Calculated properties

Within PBEsol, interstitial O at the dislocation whose line lies at 60° to its 1/2⟨110⟩ Burgers vector in Cu (space group Fm3̄m, #225) (1/2⟨110⟩(111) slip system, dislocation line along ⟨110⟩, one defect every 7.6 Å along the dislocation) is found to have a nearest-neighbor distance of O in the bulk of 1.95 Å and a Löwdin charge of O in the bulk of -1.08 e.
Within PBEsol, interstitial O at the 1/2⟨111⟩ 71° mixed dislocation in W (space group Im-3m) (Burgers vector 1/2⟨111⟩, line along ⟨111⟩, glide plane (110), one defect per 8.2 Å of line) is found to have a nearest-neighbor distance of O in the bulk of 1.94 Å and a Löwdin charge of O in the bulk of -0.46 e.
Within PBEsol, oxygen interstitial at a 71° mixed dislocation with Burgers vector b = 1/2⟨111⟩ in Mo (space group Im3̄m, #229) (1/2⟨111⟩(110) slip system, dislocation line along ⟨111⟩, one defect every 8.1 Å along the dislocation) is found to have a shortest bond length of O at the dislocation core of 2.05 Å, a q_Löwdin(O) at the dislocation core of -0.60 e, a core-centre distance of the minimum-energy site of 1.8 Å and a percentage excess in Voronoi volume at its preferred site in the pristine core of 6.2 %.
Within PBEsol, interstitial O at the dislocation whose line lies at 60° to its 1/2⟨110⟩ Burgers vector in Rh (space group Fm3̄m, #225) (1/2⟨110⟩(111) slip system, dislocation line along ⟨110⟩, one defect every 8.0 Å along the dislocation) is found to have a nearest-neighbor distance of O in the bulk of 1.89 Å and a Löwdin charge of O in the bulk of -0.52 e.
Within PBEsol, O interstitial at a prismatic ⟨a⟩ edge dislocation in Ru (space group P6₃/mmc, #194) (dislocation with 1/3⟨11-20⟩ Burgers vector on the (11̄00) slip plane, line sense along [0001], supercell length 8.5 Å per defect along the line) is found to have a shortest bond length of O at the dislocation core of 1.98 Å, a q_Löwdin(O) at the dislocation core of -0.60 e, a core-centre distance of the minimum-energy site of 1.6 Å and a percentage excess in Voronoi volume at its preferred site in the pristine core of 10.6 %.
N-site O at a c-type TSD in gallium nitride (GaN) (space group P6₃mc, #186) (screw dislocation, b = [0001], line parallel to b, lowest-energy core configuration found, 1 defect per 10.4 Å of dislocation length) was studied in r2SCAN, where its d_min(O–X) in bulk, X = any neighboring atom, charge state +1 equals 2.03 Å and its Löwdin partial charge of O in the bulk for the +1 charge state equals -0.66 e.
Within PBEsol, O on an interstitial site at the 90° (edge) 1/2⟨111⟩ dislocation in Ta (space group Im3̄m, #229) (1/2⟨111⟩(110) slip system, dislocation line along ⟨112⟩, one defect every 8.0 Å along the dislocation) is found to have a nearest-neighbor distance of O in the bulk of 2.01 Å and a Löwdin charge of O in the bulk of -0.49 e.
O interstitial at the 90° Shockley partial dislocation in Si (space group Fd3̄m, #227) (Burgers vector 1/6⟨112⟩, line along ⟨110⟩, glide plane (111), core structure: glide set, with the double-period reconstruction, one defect per 15.4 Å of line) was studied in r2SCAN, where its O nearest-neighbour distance at the dislocation core (q = 0) equals 1.64 Å, its q_Löwdin(O) at the dislocation core, defect charge q = 0 equals -0.79 e, its core-centre distance of the minimum-energy site, charge 0 equals 3.0 Å and its excess Voronoi volume of its most stable site in the clean dislocation core, for charge state 0 equals 4.5 %.
Interstitial oxygen at the basal-plane ⟨a⟩-type edge dislocation in Co (space group P6₃/mmc, #194) (Burgers vector b = 1/3⟨11-20⟩, dislocation line ∥ ⟨1-100⟩, glide plane (0001), defect spacing along the line 8.7 Å) was studied in RPBE, where its nearest-neighbor distance of O in the bulk equals 1.93 Å, its Löwdin charge of O in the bulk equals -0.89 e and its Hirshfeld magnetic moment of O in the bulk equals 0.18 μ_B.
Te-site O at a perfect (undissociated) screw dislocation in cadmium telluride (CdTe) (space group F4̄3m, #216) (Burgers vector 1/2⟨110⟩, line along ⟨110⟩, core structure: shuffle set, in the middle of a six-membered ring, one defect per 18.5 Å of line) was studied in r2SCAN, where its d_min(O–X) in bulk, X = any neighboring atom, charge state 0 equals 2.28 Å, its Löwdin partial charge of O in the bulk for the 0 charge state equals -1.21 e and its bulk defect relaxation volume (q = 0) equals -53.8 Å3.
Substitutional O on the N site at a mixed-type threading dislocation with b = a + c in aluminum nitride (AlN) (space group P6₃mc, #186) (1/3⟨11-23⟩(11̄00) slip system, dislocation line along [0001], lowest-energy core configuration found, 1 defect per 10.0 Å of dislocation length) was studied in r2SCAN, where its d_min(O–X) in bulk, X = any neighboring atom, charge state +1 equals 1.95 Å and its Löwdin partial charge of O in the bulk for the +1 charge state equals -0.77 e.